Simulation summary

DFT-r2SCAN gives Cu₂LiNaF₈ [I422] a mean electron effective mass of 3.50 electron masses.